Computed values

When an In atom (neighbours O at 2.05, 2.17, 2.18, 2.20, 2.32 and 2.60 Å; nearest metal Zn at 3.13 Å; 4.5 Å from the defect) at an O vacancy (charge +1; the missing O was bonded to 2 Ga and 1 Zn; nearest metals Ga at 1.8 Å, Ga at 1.8 Å, Zn at 2.2 Å, Ga at 3.2 Å and In at 3.4 Å) in amorphous InGaZnO4 of low density (5.24 g/cm³) is calculated with LAK on r2SCAN geometries (remark: a learned potential made the glass; this form is never the stable one in HSE06), the spin-up minus spin-down s-electron count in the atomic PAW sphere is 0.003 electrons, the p contribution to the atom's net spin in its projector augmented-wave (PAW) sphere is 0.001 electrons and the local d spin magnetization in the PAW sphere is 0.001 electrons.